{"compound": "Ru2Si", "space_group": "Pnma", "system": "0.2 at.% Si-rich", "method": "r²SCAN + dilute-defect thermodynamics", "remark": "this method missed its lab check on diffusion in compounds; a lower path may exist", "total effective activation energy Q_a for diffusion parallel to the a axis by the Ru antisite/vacancy defect pair at 300 °C, sum of formation and migration terms [eV]": 8.70, "total effective activation energy Q_a for diffusion parallel to the a axis by the Si antisite/vacancy defect pair at 300 °C, sum of formation and migration terms [eV]": 2.32, "Q_eff for a-axis diffusion via divacancies at 300 °C, E_f + E_m [eV]": 5.96, "apparent activation energy of a-axis diffusion by the Ru interstitial mechanism at 300 °C, including defect formation and migration [eV]": 5.13, "apparent activation energy of a-axis diffusion by the Si interstitial mechanism at 300 °C, including defect formation and migration [eV]": 3.28}